Task: estimate the DFT (PBEsol) result for the band of the antisymmetric C-H stretch of CH3 bonded to N (the higher in wavenumber of 2 such; 5 modes per cell) at the reacting site after the step Mg-O-H* + Hf(NMe2)4 → Mg-O-Hf(NMe2)3* + HNMe2 (earlier: MgCp2 binds at O-H and loses Cp as CpH, then H2O replaces the grafted group's Cp with OH, releasing CpH) on α-cristobalite SiO2(101) with 4.9 single silanols per nm² (1.6 nm² cell) (remark: not checked against measurements; the product may have lower forms; rough, from few k-points).
Answer: IR band intensity per simulation cell (sum over both field directions parallel to the surface) 71 km/mol